Simulation summary

According to DFT-r2SCAN, Ca2NiAl3O8 (P2_1) has a largest spin moment on one atom of 1.960 μB.

According to WC, SbBN2 (P3m1) has a calculated band gap of 0.00 eV.

According to GFN1-xTB (tight binding), SnSi7Ge8 (P-4m2) (+1.5% shear strain between [001] and [100]) has a calculated smallest direct gap of 0.268 eV.

According to DFT-PBEsol, In2AlP2As (Cm) (remark: doubtful) has a mean electronic relative permittivity of 11.08 and a long-wavelength refractive index (mean over directions) of 3.328.